First-principles data

r2SCAN with HSE06 band edges run on wurtzite InN, Pb(In) defect (remark: a further charge may be stable; this method missed its lab check) finished: most positive stable charge state = 1 e, lowest thermodynamically stable charge state = 0.00 e
HSE run on alpha-Al₂O₃, Wᵢ defect, total magnetization (μB): 1 for q = +3, 2 for q = +2, metastable minimum for q = +3 (remark: one charge is never the lowest (negative U); the same atoms are lower as another defect; from an extrapolated curve; such barriers missed their lab check, and real ones can be far lower) finished: classical barrier for hole capture at charge state +2 (configuration-coordinate diagram) = 0.96 eV
rev-vdW-DF2 run on Ir(C2H4)Cp adsorbed on Ir(211) precovered with 4.4 CO per nm², 1.82 nm² cell finished: minimum Ir(ads)-Ir(surf) bond distance = 2.60 Å, smallest bond length between C of the adsorbate and Ir of the surface = 2.07 Å, r_max(Ir–C), adsorbate-internal bonds = 2.17 Å, maximum C–C bond distance in the adsorbate = 1.52 Å
r2SCAN+rVV10//rev-vdW-DF2 run on the reaction SiH3Cl* → SiH3* + Cl* on Si-terminated MnP-type RhSi(011) (axes b < a < c) precovered with 8.8 Cl per nm², 1.58 nm² cell (remark: not checked against measurements) finished: reaction energy for separately adsorbed reactants and products = -0.41 eV
r2SCAN+rVV10 run on clean (101̄0) surface of AlN, reaction AsH3(g) → AsH2* + H* (dissociative adsorption; AsH2 goes to the Al atom and H to the N atom) at two top atoms that face each other across a trough (bare Al and bare N), periodic cell with a 1.23 nm² cross section (remark: charges from the smooth valence density) finished: net charge on the reacting Al atom from Bader analysis of the transition state = 2.35 e, net charge on the reacting N atom from Bader analysis of the transition state = -2.25 e, net charge on the reacting As atom from Bader analysis of the transition state = 0.29 e, net charge on the reacting H atom from Bader analysis of the transition state = 0.04 e
BEEF-vdW on rev-vdW-DF2 geometries run on bare rutile TiO₂(110), ordered monolayer of the amine C18H39N (R-NH2 → RNH2*, R = octadecyl) (remark: not checked against measurements; sensitive to the slab's thickness; a small difference, which magnifies errors) finished: energy change per molecule added on taking the packing density from 2.61 to 3.49 per nm² (negative if energy is released) = -0.8 eV
optB88-vdW//rev-vdW-DF2 run on decomposition of surface-bound N₂ to 2 surface-bound nitrogen atoms on the Rh(100) facet (remark: not checked against measurements) finished: reaction energy for separately adsorbed reactants and products = -0.36 eV
r²SCAN run on amorphous Ga-Zn-O with Ga:Zn = 1:5, Ga atom (bonded to 4 O; 3.61 Å from the defect) at an O vacancy (charge 0; the missing O was bonded to 4 Zn; nearest metals Zn at 1.5 Å, Zn at 1.7 Å, Zn at 2.4 Å, Zn at 2.9 Å and Zn at 3.0 Å) (remark: not checked against measurements; a learned potential made the glass; includes a lasting rearrangement of the glass; with the core hole its sign may differ) finished: ΔEB(Ga 1s, initial state) with respect to the pristine-film Ga average = -0.16 eV, initial-state chemical shift of the Ga 1s XPS binding energy from the same atom's defect-free value = 0.08 eV
HISS run on near-interface oxygen vacancy in a-La₂O₃/a-HfO₂, interface 1, depth 1.3 Å into a-HfO₂, CN(Hf) = 3, CN(La) = 1, Fermi energy at the a-La₂O₃ VBM, molecular O₂ as reference (remark: one site in one model; the defect moves or rebonds away from this site; a lower structure may be missing; not checked against measurements) finished: formation energy of the defect with charge q = +2 = -2.04 eV
DD-PBE0 on HSE06 geometries run on c-BN, Be(B)–Be(B) complex, charge -1, spin 1/2, about C2v symmetry, nucleus: B with 4 N at 1.55 to 1.58 Å, 3.96 Å from the atom with the most spin, mean of 2 alike finished: isotropic ¹¹B hyperfine coupling constant = -1.31 MHz, dipolar hyperfine coupling T of ¹¹B (A∥ = a_iso + 2T) = 1.57 MHz, boron-11 quadrupole coupling constant (QCC) = -0.27 MHz, Voronoi spin population of the atom = 0.006 electrons
rev-vdW-DF2 run on adsorbed Al atom on an isolated single layer of 2D antimony in the buckled honeycomb phase finished: stable charge state at midgap Fermi level = 0.00 e
ωB97M-V//ωB97X-D3(BJ) run on homogeneous gas-phase protolytic reaction between In(CH₃)F₂ and HF producing InF₃ and CH₄ finished: enthalpy of reaction at 298 K = -30.2 kJ mol⁻¹, Gibbs free energy of reaction at 100 °C and 1 bar = -23.4 kJ mol⁻¹, Gibbs free energy of reaction at 200 °C and 1 bar = -21.8 kJ mol⁻¹, Gibbs free energy of reaction at 300 °C and 1 bar = -19.9 kJ mol⁻¹, Gibbs free energy of reaction at 400 °C and 1 bar = -18.0 kJ mol⁻¹
transition-state theory on r2SCAN+rVV10 with RPBE's prefactor run on one Au adatom on the Co(0001) surface biaxially compressed by 1.5% (remark: not checked against measurements; only a scale, as the barrier is under 3 kT) finished: per-path rate constant for hopping in the lowest-barrier direction at 100 °C = 7.5e+10 s⁻¹, per-path rate constant for hopping in the lowest-barrier direction at 250 °C = 1.5e+11 s⁻¹, per-path rate constant for hopping in the lowest-barrier direction at 400 °C = 2.3e+11 s⁻¹
ωB97M-V//ωB97X-D3(BJ) run on gas-phase reaction Cu(iPr-amd) + H → Cu(CH₃CH(CH₃)NC(CH₂)NCH(CH₃)CH₃) + H₂, iPr-amd: N,N'-diisopropylacetamidinate (remark: this method missed its lab check on transition metals' reaction enthalpies) finished: Gibbs free energy of reaction at 400 °C and 1 bar = -39.3 kJ mol⁻¹
rev-vdW-DF2 run on surface step HfCl* + H* → Hf* + HCl* on the Hf/N-terminated HfN(100) surface (remark: this method missed its lab check; freeing the products takes more than this barrier; a lower minimum lies just before the saddle; only an estimate, as no saddle converged; a reactant or product has no intact minimum) finished: reaction barrier referenced to the separately adsorbed reactants = 3.24 eV
r²SCAN run on amorphous InGaZnO₄ generated with a cooling rate of 3 K/ps, Zn atom (bonded to 4 O; 3.51 Å from the defect) at an O vacancy with one H 3.6 Å away (charge -1; as H on metal; the missing O was bonded to 2 In and 1 Zn; the metals nearest to the vacant site are Zn at 1.4 Å, Ga at 1.5 Å, In at 2.4 Å, Zn at 2.9 Å and Zn at 3.5 Å) (remark: such values missed their lab check; a learned potential made the glass; metals trap two of the electrons, and in HSE06 such forms are almost never as stable as charge +1) finished: zinc-67 quadrupolar coupling C_Q = 32.9 MHz, quadrupole asymmetry parameter η = 0.46
LAK on r2SCAN geometries run on amorphous In-Ga-Zn oxide (In:Ga:Zn = 2:1:3), In atom (neighbours O at 2.18, 2.20, 2.21, 2.23 and 2.33 Å; H at 1.89 Å; nearest metal Zn at 2.99 Å; 1.89 Å from the defect) at an O vacancy holding one H (charge +1; as H on metal; the missing O was bonded to 3 In; nearest metals In at 2.1 Å, In at 2.2 Å, In at 2.6 Å, Ga at 2.7 Å and Ga at 3.2 Å) (remark: such values missed their lab check, which had only other elements; a learned potential made the glass) finished: C_Q (e²qQ/h) of ¹¹⁵In = 154 MHz, quadrupole asymmetry parameter η = 0.62
HSE run on ordered Mg₀.₂₅Zn₀.₇₅Se (P4̄3m), C(Se) defect, ordered alloy (remark: a further charge may be stable) finished: lowest thermodynamically stable charge state = -2 e
r²SCAN run on amorphous In-Zn-O with In:Zn = 2:1, In atom (bonded to 4 O; 2.49 Å from the defect) at an O vacancy holding one H (charge +1; as H on metal; the missing O was bonded to 3 In and 1 Zn; nearest metals In at 2.1 Å, Zn at 2.4 Å, In at 2.6 Å, In at 2.7 Å and In at 3.0 Å) (remark: not checked against measurements; a learned potential made the glass; includes a lasting rearrangement of the glass; without the cell's charged background, about 0.2 eV higher per unit of positive charge; with the core hole its sign may differ) finished: ΔEB(In 1s, initial state) with respect to the pristine-film In average = 0.30 eV, initial-state chemical shift of the In 1s XPS binding energy from the same atom's defect-free value = -0.05 eV
GGA-PBEsol run on Fe ad-cluster of 4 atoms on Ti(0001), lowest-energy isomer identified, without surface reaction (remark: the same calculation in r2SCAN+rVV10 missed its lab check; includes a change of the slab's own moment; rests on an intact structure that is metastable against reacting with the surface; the program warned about an electronic state; the slab's magnetism may be an artefact; its magnetic state differs between methods) finished: binding energy of one atom to the rest of the adsorbed cluster, relative to an isolated adatom (positive if bound) = 0.17 eV
rev-vdW-DF2//r2SCAN+rVV10 run on PH₃ on a 2×2 GaAs(100) surface terminated in As dimers, one H per dimer, molecular adsorbate, areal density 0.78 nm⁻² (remark: not checked against measurements) finished: E_ads (negative for stable adsorption) = -0.27 eV
PBEsol ΔSCF on r2SCAN+rVV10 geometries run on F-terminated amorphous HfO₂ (6.7 F nm⁻²), Hf atom (bonded to 4 Cl, and to 2 F of the surface) of intact adsorbed HfCl4, surface concentration Γ = 0.84 nm⁻² (remark: not checked against measurements; one small patch, and a learned potential made the glass; the surface is metastable, as it has a lower form; a bond of the surface opens; less sure for a transition metal in a compound) finished: Hf 4f7/2 binding energy shift relative to Hf bonded to 4 Cl in gas-phase HfCl₄ = -1.47 eV
RPBE-D3//r2SCAN+rVV10 run on CF2 adsorbed on bare Si(111), with adatoms and rest atoms (2×2), coverage 0.65 per nm², reacted: split into CF (on Si) and F (on Si), 1 C-F bond opened (remark: the same calculation in r2SCAN+rVV10 missed its lab check; other products may be lower) finished: adsorption energy with surface reaction, referenced to the gas-phase molecule (exothermic negative) = -3.40 eV
HSE run on rutile GeO2 (P42/mnm), interstitial vanadium (V, which isn't a vacancy), in the lowest form on its migration path (remark: not checked against measurements) finished: V_rel (q = +3, EF = VBM) = 20.7 Å^3, relaxation volume at charge +3, Fermi level at the bottom of the conduction band = 46.0 Å^3
TASK run on V_O + N near the interface of a-ZrO₂ on a-Al₂O₃, distance from interface 1 into the amorphous Al₂O₃: 0.1 Å (remark: one site in one model; a metastable level in HSE06; the same calculation in HSE06 missed its lab check) finished: ε(+1/0) − E_VBM, a-ZrO₂ = 1.94 eV
r2SCAN+rVV10 run on SiO₂ (amorphous, surface OH: 4.1 nm⁻²), band of the bend of OH bonded to Si (mixed with the bend of OH bonded to Ru and Si; Si-O stretch of OH bonded to Si; the higher in wavenumber of 2 such; one mode per cell) at the reacting site before the step O-H* + O-Ru(C5H5)* → (O)2Ru* + CpH (earlier: RuCp2 binds at O-H and loses Cp as CpH), lateral cell size 1.5 nm² (remark: one small patch, and a learned potential made the glass) finished: contrib. of named motion to band = 44 %
r2SCAN+rVV10//rev-vdW-DF2 run on elementary step SiH₃N(CH₃)₂* → SiH₂N(CH₃)₂* + H* on CoSi₂(111) (Si termination) with CO pre-adsorbed at 3.6 per nm², simulation cell of 1.12 nm² in the surface plane (remark: the same calculation in rev-vdW-DF2 missed its lab check on clean surfaces' barriers) finished: activation energy from the adsorbed reactant = 0.51 eV
r2SCAN on r2SCAN+rVV10 geometries run on Mn-doped 2H-MoSe₂ (P63/mmc) with 4.17% of Mo sites substituted (6.7×10²⁰ cm⁻³), no SOC, bulk layered, periodic neutral dopants at the undoped r2SCAN+rVV10 lattice constants, mm2 site (remark: not checked against measurements; another form is close in energy, and other methods may prefer it) finished: CBM shift upon doping, with host-core alignment = 0.021 eV, conduction-band-edge spectral weight after doping = 70 %, Mn contribution to the conduction band minimum = 0.7 %, minority-minus-majority spin splitting of the conduction band minimum (CBM) = -0.055 eV
LAK ΔSCF on r2SCAN geometries run on amorphous Ga-Zn-O with Ga:Zn = 1:2, O atom (neighbours Zn at 1.93 Å (which has 4 O), Zn at 1.98 Å (4 O), Zn at 2.05 Å (5 O), Zn at 2.15 Å (4 O); 2.5 Å from the defect) at interstitial H (charge -1; as H on metal; nearest metals Zn at 1.6 Å, Zn at 1.7 Å, Zn at 2.0 Å, Zn at 2.7 Å and Zn at 3.4 Å) (remark: not checked against measurements; a learned potential made the glass; usually not the lowest form at this charge; without the cell's charged background, about 0.2 eV higher per unit of positive charge) finished: O 1s BE shift vs. mean O BE of the defect-free film = -1.31 eV
r2SCAN+rVV10 run on antiparallel bilayer of MgCl2 on GaS midway between AbbA BaC and AbbA CbA stacking, stacking written from the bottom layer up, anion sites capitalized, lattice mismatch fully accommodated by strain (remark: not checked against measurements) finished: total energy relative to the AbbA BaC-stacked bilayer = 11.29 meV per unit cell, interlayer distance between facing atomic planes = 3.279 Å, electrostatic potential step Δφ across the slab (vacuum above minus below) = 81.8 mV
LDA on r2SCAN+rVV10 geometries run on shorted capacitor of tetragonal (P42/nmc) Hf0.5Zr0.5O2 (100) between O-ended IrO2(100) electrodes, 8 cation planes thick, ordered alloy, clamped to the polar phase's lattice, pseudocubic indices, fourfold axis in the plane along the polar phase's long axis, rutile IrO2 strained to fit the film, abrupt single-domain model (remark: not checked against measurements; an electrode reconstructed; the reference film became distorted at an interface) finished: energy difference ΔE with respect to the equivalent polar-film capacitor = -20 meV per formula unit, interface-and-field contribution to the energy relative to the polar capacitor = -0.75 J/m^2
r²SCAN run on amorphous In-Ga-O with In:Ga = 1:1, O atom (bonded to 1 In and 2 Ga; 3.78 Å from the defect) at interstitial H (charge +1; as a hydroxyl; nearest metals In at 2.5 Å, Ga at 2.5 Å, Ga at 2.7 Å, Ga at 3.1 Å and Ga at 3.1 Å) (remark: not checked against measurements; a learned potential made the glass; includes a lasting rearrangement of the glass; without the cell's charged background, about 0.2 eV higher per unit of positive charge; with the core hole its sign may differ) finished: ΔEB(O 1s, initial state) with respect to the pristine-film O average = 0.23 eV, initial-state chemical shift of the O 1s XPS binding energy from the same atom's defect-free value = 0.01 eV